| Crystal | Symmetry | Case | Functional | Remark | Result |
|---|---|---|---|---|---|
| SrLaCu<sub>2</sub>Sb<sub>2</sub> | P-3m1 | - | PBEsol | - | lowest Γ-point phonon frequency excluding acoustic modes (imaginary reported as negative) 75.95 cm-1 |
| β-MoNi<sub>4</sub> | - | - | OFR2 | - | near-Fermi-level density of states (DOS, window half-width ≈ 0.2 eV) 1.033 states/eV per atom |
| VRh2Ga | P4/mmm | (110) surface, 3.9 Å film | HSE06 | - | theoretical energy gap 0.00 eV |
| Ni2Ge | P63/mmc | Sn substituting for Ge, 1 in 12 | r2SCAN+SOC | - | substitutional energy 0.60 eV |
| CaRh<sub>2</sub>Ge<sub>2</sub> | P4/nmm | - | PBEsol | - | lowest Γ-point phonon frequency excluding acoustic modes (imaginary reported as negative) 58.79 cm-1 |
| SrPt<sub>4</sub>ZnSb | P-1 | neutral point defect V<sub>Pt</sub> (site 2 of 4), supercell of 42 atoms | HISS | - | near-Fermi-level density of states (DOS, window half-width ≈ 0.4 eV) 0.255 states/eV per atom |
| Pt<sub>2</sub>CuGa | I4/mmm | (100) surface, 7.9 Å thick film | HSE06 | doubtful: it includes the strain energy of another functional's geometry | surface energy 1.78 J/m2 |
| HfTeSe<sub>4</sub> | P2/m | freestanding sheet, 3 monolayers | rVV10 | doubtful | directional harmonic mean hole mass ⟨1/m<sub>h</sub>*⟩⁻¹ 0.314 m_0 |